First-principles data

With PET-OMAD-S+D3(BJ) (machine-learned potential), we obtain for an atomically thin sheet of Sn3HfSe8 (remark: doubtful: the cell and its end members may not have kept one structure) a mixing energy relative to isostructural SnSe2 and HfSe2 sheets of 29.77 meV/atom.